| Compound | Symmetry | Theory | Lowest zone-center optical phonon frequency (negative if imaginary) [cm-1] |
|---|---|---|---|
| intermetallic ZrFe4Pd | F-43m, cubic | DFT-PBEsol | 143.7 |